- AgCuTiF8 in #156: mBEEF (remark: doubtful: the cell and its end members may not have kept one structure) E_mix (ref. TiAg2F8 and TiCu2F8, both P-3m1) 13.93 meV per atom